Calculated properties

Calculations on Rh(CH₂CHCH₂)₃* dissociation into Rh(CH₂CHCH₂)₂* and CH₂CHCH₂* on O-precovered Rh(111) (5.1 O/nm²) (in-plane cell area 1.57 nm²) with optB88-vdW//rev-vdW-DF2 (remark: the same calculation in rev-vdW-DF2 missed its lab check on clean surfaces' barriers; only an estimate, as no saddle converged) yield a reaction barrier measured from the adsorbed reactant of 0.50 eV.